Calculated properties

Q: What does r2SCAN+SOC give for the La-Ir-Ga compound LaIr2Ga2 (#139)?
A: The density of electronic states g(E) within roughly 0.2 eV on either side of the Fermi level is 0.438 states/eV per atom.

Q: What does DFT (PBEsol) give for sodium silver telluride (NaAgTe) (#129)?
A: The m_e* is 0.07 mₑ.

Q: What does SevenNet-0 (machine-learned potential) give for the Mg-Mn-Au-Sn compound MgMn2Au2Sn (#44) (remark: not the ground state)?
A: The heat of formation is -0.03 eV/atom.

Q: What does DFT (PBEsol) give for Sn4Mg2NaKO10F2 (#12)?
A: The Debye temperature from elastic wave velocities is 277.4 K.

Q: What does DFT-LDA give for indium zirconium fluoride (In2ZrF6) (#164)?
A: The heat of formation is -2.97 eV/atom.

Task: estimate the HSE06 hybrid DFT result for NbNi2Si2 (I4/mmm).
Answer: heat of formation -0.65 eV/atom

Task: estimate the WC result for the Mg-Sc-Cu-Zn compound MgScCuZn (#216).
Answer: atomic volume 16.1 Å^3/atom

Q: What does r2SCAN+D3(BJ) give for hafnium molybdenum oxide (HfMo2O8) (#164) (-3.6% equibiaxial strain in (0001), other strain components zero)?
A: The elastic strain energy is 25.90 meV atom⁻¹ and the average of the two in-plane principal stresses (tension taken as positive) is -7.806 GPa.

Task: estimate the r2SCAN meta-GGA result for yttrium silicide (YSi2) (#191) (uniaxial [0001] strain of -0.8%).
Answer: lowest Γ-point phonon frequency excluding acoustic modes (imaginary reported as negative) 142.4 cm-1

Q: What does HSE06 hybrid DFT give for Ca2In3Sn (Cm)?
A: The calculated energy gap is 0.00 eV.

Q: What does r2SCAN+SOC give for ordered Cs0.8K0.2H (#166)?
A: The heat of formation is -0.26 eV/atom.

Q: What does PET-MAD-S 1.6+D3(BJ) (machine-learned potential) give for PbMg2SiSb4 (#82) ((001) in-plane biaxial strain of +1.6%)?
A: The atomic volume is 33.0 Å^3/atom.